PET-OMAD-S (machine-learned potential) predicts that cadmium chloride (CdCl2) (space group Pnnm, #58) has a bulk modulus K of 35 GPa.
rev-vdW-DF2 gives BaP2Pd2 (space group I4/mmm, #139) (I4/mmm before relaxation) a bulk modulus K of 90 GPa.